Simulation summary

Compound  Symmetry  Theory  Bulk modulus B [GPa]
Mg₆CdZnO₈  C2/m, monoclinic  DFT-PBEsol  157
NbW₈  I4/mmm, tetragonal  DFT-PBEsol  306
Ba₃Zn₂NiO₆  C2, monoclinic  PET-OMat-S+D3(BJ) (machine-learned potential)  87
Ta₆RhNi  Pm3̄, cubic  PET-OMat-S (machine-learned potential)  198
Zr₄AuGe  P4/mcc, tetragonal  PET-OMat-S (machine-learned potential)  111
ScCu₅  P6/mmm, hexagonal  HSEsol  124
Ta₂CoIrGe₂  Pmc2₁, orthorhombic  PET-OMat-S (machine-learned potential)  221
WPt₄Cu₃  I4/mmm, tetragonal  DFT-PBEsol  240
Mg₂LaSnGe  I4mm, tetragonal  PET-MAD-S 1.6 (machine-learned potential)  62
Au₄In₄Sn₃Bi  Pm, monoclinic  DFT-PBEsol  62
Mg₄Pd₅Au₄  C2/m, monoclinic  PET-OMAD-S (machine-learned potential)  126
Sr2Hg4In2BiSb  Cm  PET-OMAD-S (machine-learned potential)  42
CaMg4La5  P4/mmm  DFT-PBEsol  32
HfTa₂Nb₂C₅  C2/m, monoclinic  MACE-MPA-0 (machine-learned potential)  339
Zr₄Zn₂In₅  P2/m, monoclinic  DFT-PBEsol  101
Ca₆AgGa₅  Cmmm, orthorhombic  DFT-PBEsol  42